Computed values

HSE06 on r²SCAN+rVV10 geometries predicts that a 6-layer WSe₂ nanosheet in an AbA-BcB-CaC-AbA-BcB-CaC arrangement (stacking sequence read from the bottom up, capital letters denote anions) (remark: not checked against measurements) has a VB edge position at Γ relative to E_vac on the upper side of -5.312 eV, a fraction of the VBM probability density in layer 1 from the bottom of 0.00 %, a fraction of the VBM probability density in layer 2 from the bottom of 2 %, a fraction of the VBM probability density in layer 3 from the bottom of 11 %, a fraction of the VBM probability density in layer 4 from the bottom of 31 % and a fraction of the VBM probability density in layer 5 from the bottom of 42 %.

rev-vdW-DF2 gives a 5-layer stack of MoS2 in AbA CaC BcB CaC AbA stacking (sites lettered from the bottom, anions in capitals) (remark: not checked against measurements) a valence band maximum with respect to the top-surface vacuum level of -5.599 eV and a vacuum-aligned CBM (top-side vacuum reference) of -4.653 eV.

optB86b-vdW gives a 5-layer stack of BN in Ab Bc Ca Ac Cb stacking (stacking sequence read from the bottom up, capital letters denote anions) (remark: not checked against measurements) a valence band maximum with respect to the top-surface vacuum level of -5.575 eV and a vacuum-aligned CBM (top-side vacuum reference) of -1.605 eV.

rev-vdW-DF2 predicts that a 3-layer stack of WS2 in AbA BaB AbA stacking (sites lettered from the bottom, anions in capitals) (remark: not checked against measurements) has a valence band maximum with respect to the top-surface vacuum level of -5.444 eV and a vacuum-aligned CBM (top-side vacuum reference) of -4.251 eV.